compound  system  functional  result
gaseous ScCl3(PMe3)  name: trichloro(trimethylphosphine)scandium  ωB97X-D3(BJ)  Hirshfeld atomic charge of Sc 0.43 e; Hirshfeld charge per Cl atom -0.27 e; net Hirshfeld charge on the coordinated trimethylphosphine 0.39 e
gaseous ScH(iPr)2⁻  doublet, rearranged, anion of: hydridodiisopropylscandium  ωB97X-D3(BJ)  Hirshfeld atomic charge of Sc 0.08 e; Hirshfeld Nα − Nβ for the Sc atom 0.90